rhodium (Rh) (No. 225), brittle cleavage along a (111) sheet of V solutes occupying Rh lattice sites, 4.0 V per nm² or 1 per 4 primitive cells of the plane, neutral cell, cut between atomic planes 2.19 Å apart by PBEsol on rescaled r²SCAN geometries (remark: not checked against measurements; may be of another magnetic state) -> change in the work of rigid separation from the pure host value, per vanadium atom 0.57 eV, ideal cleavage strength (rigid separation, estimated at the opening where the r2SCAN stress peaks) 39.0 GPa, relative change in peak traction compared with the pure crystal, estimated at the r2SCAN peak opening 3.0 %
Ru (P63/mmc), cleavage through a sheet of V on Ru sites in the (0001) plane, 3.95 V per nm² or 1 per 4 primitive cells of the plane, neutral cell, cut between atomic planes 2.13 Å apart by RPBE on rescaled r²SCAN geometries (remark: not checked against measurements; may be of another magnetic state) -> change in the work of rigid separation from the pure host value, per vanadium atom 0.15 eV, ideal cleavage strength (rigid separation, estimated at the opening where the r2SCAN stress peaks) 34.8 GPa, relative change in peak traction compared with the pure crystal, estimated at the r2SCAN peak opening -0.2 %